DFT results

Compound; System; Theory; Remark; E_mix (reference: Hf₄S₃Se₅ and Hf₄S₃Te₅ sheets of the same type) [meV atom⁻¹]
Hf₄S₃Se₂Te₃; freestanding sheet; LDA; doubtful: it includes the strain energy of another functional's geometry; -0.220